Calculated properties

With sX-LDA, we obtain for a Va_Pt⁰ center (10-fold site) in LaPt4Zn6 (P-6m2) (periodic cell with 33 atoms) an electronic density of states near the Fermi level (within about 0.4 eV) of 0.324 states/eV per atom.
With r²SCAN+SOC, we obtain for Ca6Ta6W2N15Cl (R3m) an electronic density of states near the Fermi level (within about 0.4 eV) of 0.374 states/eV per atom.